formula  space group  system  functional  result
Ho1 Rh2 Si2  I4/mmm  (101) face, terminated by half a layer of Ho over Rh  r2SCAN  outer atoms move out from slab middle (Ho) -0.28 Å
AgTa2F12  P-1  (100) surface, ending in F over 2 F  r²SCAN+rVV10  outer atoms move out from slab middle (F) 0.04 Å
C1 Ta1 V2  Cmcm  (100) face, terminated by C1 Ta1 V2 over C1 Ta1 V2  r2SCAN  outer atoms move out from slab middle (Ta) -0.16 Å; outer atoms move out from slab middle (C) -0.17 Å; outer atoms move out from slab middle (V) 0.03 Å
Sb1 Zr2  I4/mmm  (101) face, terminated by half a layer of Zr over Zr and Sb  r2SCAN  outer atoms move out from slab middle (Zr) -0.17 Å
ordered Mg0.25Cd0.25Zn0.5O  I-42m  (102) face, terminated by O over MgCdZn2O2  r2SCAN  outer atoms move out from slab middle (O) -0.04 Å
Y10IrAl3  P63/mmc  (0001) surface, ending in half a plane of Y over 3 Y  r2SCAN  outer atoms move out from slab middle (Y) -0.21 Å
Bi1 O6 Ta1 Ti1  P-31c  (10-10) face, terminated by Ti (out of TiTa) over half a layer of O, half a layer of O, Ta (out of TiTa) and Bi2O4  r2SCAN  outer atoms move out from slab middle (Ti) -0.30 Å
As4 Cd1 Ga4 Se1  R3m  (11-20) face, terminated by As4 Cd1 Ga4 Se1 over As4 Cd1 Ga4 Se1  r2SCAN  outer atoms move out from slab middle (Cd) -0.20 Å; outer atoms move out from slab middle (As) 0.18 Å; outer atoms move out from slab middle (Se) 0.47 Å
Nb6 Zn7  R-3m  (01-12) face, terminated by NbZn2 over Nb  r2SCAN  outer atoms move out from slab middle (Zn) 0.00 Å; outer atoms move out from slab middle (Nb) -0.25 Å
LaPtO3  Pbcm  (100) surface, ending in LaO2 over O  r2SCAN  outer atoms move out from slab middle (O) -0.09 Å; outer atoms move out from slab middle (La) -0.24 Å
Co1 Hf2 Mn1  P4/mmm  (102) face, terminated by Co1 Hf2 Mn1 over Co1 Hf2 Mn1  r2SCAN  outer atoms move out from slab middle (Hf) 0.05 Å; outer atoms move out from slab middle (Mn) 0.17 Å; outer atoms move out from slab middle (Co) -0.30 Å
Ge1 Ir1 V1  F-43m  (110) face, terminated by Ge1 Ir1 V1 over Ge1 Ir1 V1  r2SCAN  outer atoms move out from slab middle (V) -0.08 Å; outer atoms move out from slab middle (Ir) -0.12 Å; outer atoms move out from slab middle (Ge) 0.09 Å
B1 La1 Mn2 Si2  P4/mmm  (001) face, terminated by half a layer of La over Si  r2SCAN  outer atoms move out from slab middle (La) -0.20 Å
Zr5Al3C  P63/mcm  (10-11) surface, ending in half a plane of ZrAl over ZrAl and Zr  r2SCAN  outer atoms move out from slab middle (Al) -0.24 Å; outer atoms move out from slab middle (Zr) -0.34 Å
Fe1 Ge1 Mn1  Pmmn  (010) face, terminated by Fe1 Ge1 Mn1 over Fe1 Ge1 Mn1  r2SCAN  outer atoms move out from slab middle (Mn) -0.11 Å; outer atoms move out from slab middle (Fe) -0.09 Å; outer atoms move out from slab middle (Ge) 0.18 Å
Co1 La2 Mg1  C2/m  (001) face, terminated by La over Mg  r2SCAN  outer atoms move out from slab middle (La) -0.11 Å
Ga3 La4 Zn1  I4/mmm  (001) face, terminated by half a layer of ZnGa over 2 La  r2SCAN  outer atoms move out from slab middle (Zn) -0.24 Å; outer atoms move out from slab middle (Ga) -0.38 Å
Ca1 O3 Sr2  P-3m1  (10-12) face, terminated by Ca1 O3 Sr2 over Ca1 O3 Sr2  r2SCAN  outer atoms move out from slab middle (O) -0.08 Å; outer atoms move out from slab middle (Sr) 0.03 Å; outer atoms move out from slab middle (Ca) -0.15 Å
Co1 La8 Rh2 Ru1  P2/m  (10-1) face, terminated by 2 La over 2 La and CoRuRh2  r2SCAN  outer atoms move out from slab middle (La) -0.17 Å
In1 O6 V2  P-1  (110) face, terminated by 2 O over 2 O and V2O  r²SCAN+U  outer atoms move out from slab middle (O) -0.04 Å
Ba2 P2 Si1  P2_1/c  (001) face, terminated by Si over Ba  r²SCAN+rVV10  outer atoms move out from slab middle (Si) -0.40 Å
Ba4 Cr2 S9 U1  P321  (10-10) face, terminated by S over half a layer of S and Ba  r²SCAN+rVV10  outer atoms move out from slab middle (S) -0.34 Å
Ti1 W1  Fd-3m  (100) face, terminated by Ti1 W1 over Ti1 W1  r2SCAN  outer atoms move out from slab middle (Ti) -0.06 Å; outer atoms move out from slab middle (W) -0.30 Å
Au2 Ba1 S4 Sn1  C222_1  (010) face, terminated by Ba over 2 S  r²SCAN+rVV10  outer atoms move out from slab middle (Ba) -0.54 Å